First-principles data

| crystal | space group | case | functional | work function [eV] |
|---|---|---|---|---|
| Nb₁₀ZnAl₄(0 0 1) surface | #136 | - | r2SCAN | 4.0 |
| Zr₂₁Si₆C₆N₂₂(0001) surface | #166 | - | r2SCAN | 5.6 |
| CaRh₃Ga₂(202̄1) surface | #191 | - | r2SCAN | 4.1 |
| NaMoO₃(1 3 1) surface | #63 | - | r2SCAN | 3.4 |
| RhIrSb(1 0 3) surface | #62 | - | r2SCAN | 4.7 |
| Ni2PtGa3 | P212121 | (012) surface, no spin | r2SCAN | 4.8 |
| Ca₂Pd₆Si(101̄4) surface | #166 | - | r2SCAN | 4.1 |
| LaMg₂Zn₄(1 0 1) surface | #139 | - | r2SCAN | 4.2 |
| InAlSe₂(1 0 0) surface | #140 | - | r2SCAN+rVV10 | 5.2 |
| Pd5Tl3 | Pbcm | (100) surface | r2SCAN | 4.4 |
| CoZn₃(0 0 1) surface | #139 | - | r2SCAN+rVV10 | 4.2 |
| MgCu₃(112̄0) surface | #166 | - | r2SCAN | 4.1 |